Simulation summary

When the (10-10) surface plane of NiAs-type AuSn (15.0 Å thin film) is calculated with PET-OMat-S (machine-learned potential), the surface energy σ is 0.5 J/m^2. When the (1 0 0) surface plane of Ta2NbC3 (C2/m) (6.7 Å thin film) is calculated with PW91 (remark: doubtful: it includes the strain energy of another functional's geometry), the surface energy σ is 1.6 J/m^2.